Compound  Case  Method  Remark  Result
clean Rh(111) surface  Cl atom (bonded to Ti, and to Rh of the surface; one of 2 alike) of intact adsorbed TiCl4, adsorbate coverage of 1.01 per nm²  r2SCAN ΔSCF on r2SCAN+rVV10 geometries  its lab check passed, but had no case like this  Cl 2p3/2 BE (vs. EF, one-point calibration to experiment) 198.38 eV
amorphous SiO2 with 4.1 OH per nm²  reaction O-H* + O-Hf(OMe)3* → (O)2Hf(OMe)2* + MeOH (later ligand exchange; following O-H* + Hf(OMe)4 → O-Hf(OMe)3* + MeOH; the grafted Hf is bonded to one O and two OH of the surface), 1.45 nm² cell  ωB97M-V//r2SCAN+rVV10  r2SCAN+rVV10 missed its lab check on barriers; one patch of a glass that a learned potential made  forward activation energy 0.23 eV; reverse reaction barrier relative to the adsorbed product state 0.45 eV; overall energy barrier including desorption (largest rise from any state to a later one) 0.73 eV
monoclinic HfO2  fluorine–nitrogen defect pair (F_{O}–N_{O}), most favourable atomic arrangement for each defect charge  r2SCAN meta-GGA  the supercell may bias an open shell's anisotropy; unreliable, as a carrier is only weakly bound; not checked against measurements  change in formation energy per unit tensile biaxial strain in the (001) plane for charge state -1 with the Fermi level at the valence band maximum -72 meV/%; strain derivative of the defect formation energy under uniaxial tension along [100], charge state -1, Fermi level at the VBM -86 meV/%
the reaction H2O* + O* → 2 OH* on Ir(111)  -  harmonic transition-state theory on optB88-vdW//rev-vdW-DF2  the same calculation in rev-vdW-DF2 missed its lab check on barriers  log₁₀(k1/s⁻¹), forward step, per site with θ = 1 for each adsorbed reactant, T = 200 °C 6.8; log₁₀(k1/s⁻¹), forward step, per site with θ = 1 for each adsorbed reactant, T = 300 °C 7.8; log₁₀(k1/s⁻¹), forward step, per site with θ = 1 for each adsorbed reactant, T = 400 °C 8.4